Computed values

Ir3Co4 (R-3m); DFT-PBEsol (remark: without LO-TO splitting); highest optical phonon frequency at Γ 293 cm^-1
AuAl(110) surface (I4/mcm), 12.3 Å film; PBEsol+D3(BJ) (remark: doubtful); electronic density of states near the Fermi level (within about 0.2 eV) 0.324 states/eV per atom
Hf2Zr2MoC5 (R3m), neutral antisite molybdenum on the zirconium sublattice (Mo_Zr) (site 2 of 2), 30-atom cell, from the pure elements; MS-B86bl (remark: doubtful: it includes the strain energy of another functional's geometry); defect formation energy 2.14 eV
ScCu2InO4 (C2/m), substitutional strontium on the scandium site (Sr_Sc), 1 in 4; DFT-r2SCAN; calculated largest Eg near the Fermi energy 1.404 eV; calculated HOMO-LUMO gap 0.000 eV